Calculated properties

[DFT (r2SCAN)] tetragonal ordered NaBr0.2I0.8 (I4/mmm, No. 139), Se-on-I substitution (SeI) (site 2 of 2), 1 out of 12: net spin magnetic moment per cell = 1 μB, largest atomic spin magnetic moment = 0.696 μB
[DFT-LDA] tetragonal ordered Sc0.625Al0.375N (P4mm, No. 99), neutral vacancy on the Al sublattice (VAl) (site 2 of 2), calculated in a cell of 32 atoms (remark: doubtful): net spin magnetic moment per cell = 0.970 μB
[DFT-LDA] Tl2ReBr6 (C2/m), Te substituting for Br (site 1 of 2), 1 in 24 (remark: not the ground state; doubtful: the moment doesn't fit the electron count, so bands are partly filled on this k-mesh): net spin magnetic moment per cell = 10.27 μB, largest atomic spin magnetic moment = 2.103 μB
[TASK] tetragonal Al2ScN3 (I-4m2, No. 119), Si-on-Al substitution (SiAl), 1 out of 10 (remark: doubtful): net spin magnetic moment per cell = 0.333 μB, largest atomic spin magnetic moment = 0.037 μB
[TASK] Ag2ZnSiS4 (Pc), Sb substituting for Si, 1 in 4: net spin magnetic moment per cell = 0.991 μB, largest atomic spin magnetic moment = 0.183 μB
[HSEsol] Ba3VO6 (Cmc21), Cs substituting for Ba (7-fold site), 16.7% Cs (remark: doubtful: the cells may differ in a second way, such as a distortion that only some of them made, so their differences needn't come from the stated change): net spin magnetic moment per cell = 1 μB
[SOGGA11] tetragonal ScAsS (P4/nmm, No. 129), neutral vacancy on the S sublattice (VS), calculated in a cell of 48 atoms (remark: doubtful: the moment doesn't fit the electron count, so bands are partly filled on this k-mesh): net spin magnetic moment per cell = 1.146 μB, largest atomic spin magnetic moment = 0.089 μB
[DFT (r2SCAN)] MoO3-II (P21/m), Fe substituting for Mo, 1 in 8: net spin magnetic moment per cell = 4 μB, largest atomic spin magnetic moment = 3.873 μB